First-principles data

According to DD-PBE0 on HSE06 geometries, a vacant In site complexed with P on the In site in InP (indium phosphide) (charge 0, spin 1/2, about Cs symmetry, nucleus: P with 4 In at 2.56 to 2.57 Å, 4.06 Å from the atom with the most spin) (remark: a lower, rearranged state exists; the isotropic part lacks core polarization) has an isotropic hfcc a(³¹P) of 25.9 MHz and an anisotropic part of the ³¹P hyperfine tensor, (A∥ − a_iso)/2 of 15.4 MHz. At the DD-PBE0 on HSE06 geometries level, a vacant Ga site complexed with a S-on-P substitution in GaP (gallium phosphide) (charge 0, spin 1, about C3v symmetry, nucleus: P with 4 Ga at 2.36 to 2.38 Å, 3.93 Å from the atom with the most spin, mean of 6 alike) (remark: the isotropic part lacks core polarization) shows an isotropic hfcc a(³¹P) of 12.5 MHz and an anisotropic part of the ³¹P hyperfine tensor, (A∥ − a_iso)/2 of 8.41 MHz.